DFT results

| compound | system | functional | remark | result |
|---|---|---|---|---|
| one added water molecule (whole or as two hydroxyls) in amorphous In-Zn oxide (In:Zn = 2:1) | at a site beside a void where it rests at charge 0 as two hydroxyls, with O bonded to In at 2.26 Å, In at 2.27 Å, In at 2.31 Å, and O bonded to Zn at 1.99 Å, In at 2.18 Å, Zn at 2.25 Å, Fermi level at the conduction band minimum, against water vapour | DD-PBE0 | a learned potential made the glass; not checked against measurements, and a related check on crystals missed; without dispersion; one site in one model | formation energy (charge 0) -1.63 eV |
| O_i near SiO2 on polar-face 4H-SiC (model 3) | 0.1 Å into the 4H-SiC from interface 1, the Si face, (0001), of 4H-SiC against SiO2, bonded to 1 C + 1 Si at charge 0, Fermi level at the VBM of 4H-SiC, against O2 molecules | HSE06 | one site in one model; not checked against measurements | formation energy (charge 0) -0.84 eV |
| NH2 adsorbed on Rh(211) precovered with 1.7 hfac per nm² | 1.78 nm² cell, hfac: hexafluoroacetylacetonate | RPBE//rev-vdW-DF2 | the same calculation in rev-vdW-DF2 missed its lab check on clean surfaces; the layer has a lower arrangement that the search missed; the search may have missed a lower arrangement of the layer | formation energy (against NH3(g) and H2(g)) -0.59 eV |
| self-trapped holes (a peroxide at charge +2) in amorphous InGaZnO4 of low density (5.53 g/cm³) | on atoms within a few Å of an O site at the top of the valence band, originally bonded to Ga at 1.95 Å, Zn at 1.97 Å, Zn at 2.04 Å, Zn at 2.08 Å, Fermi level at the conduction band minimum, against the perfect film | DD-PBE0 | a learned potential made the glass; not checked against measurements, and a related check on crystals missed; one site in one model | formation energy (charge +2) 3.56 eV |
| atomic H adsorbed on Ni/Si-terminated NiSi(111) precovered with 1.9 dmap per nm² | 1.54 nm² cell, dmap: 1-dimethylamino-2-propoxide | rev-vdW-DF2 | this method missed its lab check on clean surfaces; the layer rearranges into a lower form than its reference | formation energy (against H2(g)) -0.61 eV |
| COOH adsorbed on Ir(111) precovered with 1.9 hfac per nm² | 1.61 nm² cell, hfac: hexafluoroacetylacetonate | RPBE//rev-vdW-DF2 | the same calculation in rev-vdW-DF2 missed its lab check on clean surfaces | formation energy (against H2O(g), CH4(g) and H2(g)) 2.61 eV |
| interstitial Cl in non-crystalline Ga-Zn oxide of metal ratio Ga:Zn = 1:1 | at a site where it rests at charge -1 as a chloride ion, with Cl bonded to Zn at 2.39 Å, Zn at 2.41 Å, Fermi level at the conduction band minimum, against ½Cl2 | HISS | a learned potential made the glass; not checked against measurements; one site in one model | formation energy (charge -1) -2.40 eV |
| In on Al's site near the interface of amorphous Al2O3 on amorphous InGa3Zn2O8 | 1.3 Å into the amorphous Al2O3 from interface 2, at a site bonded to 4 O, Fermi level at the VBM of amorphous InGa3Zn2O8, against tetragonal In and fcc Al | r2SCAN | one site in one model; not checked against measurements | formation energy (charge 0) 4.51 eV |